We ran r²SCAN+rVV10 on initially clean β-Si3N4(10-10) with 13.6 Cl/nm² adsorbed (cell area 1.32 nm²) (remark: a rebuilt layer, which a real surface needn't reach; from a provisional projection) and found that its pre-modification ⟨ICOHP(Si–N)⟩ over unbroken backbonds of outward-displaced surface Si coordinated by 3 added Cl is -10.51 eV and its avg. intact Si-N back-bond ICOHP (after modification, lifted surface Si bonded to 3 added Cl) is -7.49 eV.